DFT results

TiO₂/GeO₂ superlattice (rutile phase, (100) stacking), 1 and 1 cation planes in turn, stress-free, space group Cmmm | r²SCAN+rVV10 (remark: not checked against measurements) | mean titanium–ligand distance 1.944 Å | shortest Ti–X bond (X = any bonded atom) 1.929 Å | ECoN(Ti) 6 | maximum Ti displacement from the ideal position 0.00 Å | mean germanium–ligand distance 1.899 Å | shortest Ge–X bond (X = any bonded atom) 1.894 Å
rutile TiO2, (101) film strained 25% of the way to the lattice of WO2, space group P1 | r²SCAN+rVV10 (remark: not checked against measurements; its symmetry isn't settled) | mean titanium–ligand distance 1.958 Å | shortest Ti–X bond (X = any bonded atom) 1.904 Å | ECoN(Ti) 5.9 | maximum Ti displacement from the ideal position 0.07 Å | maximum O displacement from the ideal position 0.02 Å
α-PbO₂ phase of TiO₂ with 1 barium in place of titanium and 1 oxygen vacancy per 12 formula units, lowest arrangement found, stress-free, space group P1 | r²SCAN+rVV10 (remark: not checked against measurements; the α-PbO2-type cell is probably only metastable; the α-PbO2-type cell is partly reconstructed; the α-PbO2-type cell's phonons weren't tested) | mean titanium–ligand distance 1.915 Å | ECoN(Ti) 5 | mean barium–ligand distance 2.671 Å | ECoN(Ba) 8
TiO₂ in the rutile structure with Ti partially replaced by La and Ta (1 and 1, respectively, in 8 formula units), lowest arrangement found, stress-free, space group P1 | r²SCAN+rVV10 (remark: not checked against measurements; the rutile cell is partly reconstructed) | mean titanium–ligand distance 1.907 Å | shortest Ti–X bond (X = any bonded atom) 1.774 Å | ECoN(Ti) 4.9 | maximum Ti displacement from the ideal position 0.54 Å | mean lanthanum–ligand distance 2.362 Å | shortest La–X bond (X = any bonded atom) 2.288 Å
TiO₂ with a rutile-type crystal structure, (110) film at 0% biaxial strain, space group P42/mnm | r²SCAN+rVV10 (remark: not checked against measurements) | mean titanium–ligand distance 1.954 Å | shortest Ti–X bond (X = any bonded atom) 1.945 Å | ECoN(Ti) 6 | maximum Ti displacement from the ideal position 0.00 Å | maximum O displacement from the ideal position 0.00 Å
anatase TiO₂:B (2 B replacing Ti, 1 O vacancy, 8-formula-unit cell), lowest arrangement found, stress-free, space group P1 | r²SCAN+rVV10 (remark: not checked against measurements; the anatase cell is probably only metastable) | mean titanium–ligand distance 1.917 Å | ECoN(Ti) 5.3 | mean boron–ligand distance 1.368 Å | ECoN(B) 2.9
anatase polymorph of TiO₂, (001) film clamped to the lattice of CaRuO3, space group I41/amd | r²SCAN+rVV10 (remark: not checked against measurements) | mean titanium–ligand distance 1.953 Å | shortest Ti–X bond (X = any bonded atom) 1.945 Å | ECoN(Ti) 6 | maximum Ti displacement from the ideal position 0.00 Å | maximum O displacement from the ideal position 0.02 Å
anatase TiO₂ co-doped with 1 Ta on Ti and 1 N on O sites per 16 formula units, lowest arrangement found, stress-free, space group Pm | r²SCAN+rVV10 (remark: not checked against measurements) | mean titanium–ligand distance 1.948 Å | ECoN(Ti) 5.9 | mean tantalum–ligand distance 1.981 Å | ECoN(Ta) 5.9
a (001) superlattice of rutile TiO2 and SnO2, 7 and 1 cation planes in turn, stress-free, space group Pmna | r²SCAN+rVV10 (remark: not checked against measurements) | mean titanium–ligand distance 1.954 Å | shortest Ti–X bond (X = any bonded atom) 1.899 Å | ECoN(Ti) 5.9 | maximum Ti displacement from the ideal position 0.11 Å | mean tin–ligand distance 2.047 Å | shortest Sn–X bond (X = any bonded atom) 2.037 Å
rutile TiO₂ with 1 Ti replaced by Zr in a supercell of 8 formula units, (101) film clamped to the lattice of IrO2, space group P-1 | r²SCAN+rVV10 (remark: not checked against measurements; for one orientation of the dopants) | mean titanium–ligand distance 1.946 Å | shortest Ti–X bond (X = any bonded atom) 1.886 Å | ECoN(Ti) 5.9 | maximum Ti displacement from the ideal position 0.11 Å | mean zirconium–ligand distance 2.060 Å | shortest Zr–X bond (X = any bonded atom) 2.035 Å
Sn-substituted α-PbO₂-type TiO₂ (1 Sn_Ti per 8 f.u.), stress-free, space group C2 | r²SCAN+rVV10 (remark: not checked against measurements; the α-PbO2-type cell's phonons weren't tested) | mean titanium–ligand distance 1.941 Å | ECoN(Ti) 5.5 | mean tin–ligand distance 2.045 Å | ECoN(Sn) 5.9
TiO₂ in the rutile structure with Ti partially replaced by Al and Sb (1 and 1, respectively, in 16 formula units), lowest arrangement found, stress-free, space group Fmm2 | r²SCAN+rVV10 (remark: not checked against measurements) | mean titanium–ligand distance 1.953 Å | shortest Ti–X bond (X = any bonded atom) 1.878 Å | ECoN(Ti) 6 | maximum Ti displacement from the ideal position 0.10 Å | mean antimony–ligand distance 1.978 Å | shortest Sb–X bond (X = any bonded atom) 1.973 Å
α-PbO₂-phase TiO₂ with 1 Y on the Ti sublattice and 1 F on the O sublattice per 8-f.u. supercell, lowest arrangement found, stress-free, space group P1 | r²SCAN+rVV10 (remark: not checked against measurements; the α-PbO2-type cell is partly reconstructed; the α-PbO2-type cell's phonons weren't tested) | mean titanium–ligand distance 1.935 Å | ECoN(Ti) 5.3 | mean yttrium–ligand distance 2.206 Å | ECoN(Y) 5.8
TiO₂/SiO₂ superlattice (rutile phase, (101) stacking), 1 and 1 cation planes in turn, stress-free, space group P21 | r²SCAN+rVV10 (remark: not checked against measurements) | mean titanium–ligand distance 1.939 Å | shortest Ti–X bond (X = any bonded atom) 1.895 Å | ECoN(Ti) 5.9 | maximum Ti displacement from the ideal position 0.10 Å | mean silicon–ligand distance 1.789 Å | shortest Si–X bond (X = any bonded atom) 1.742 Å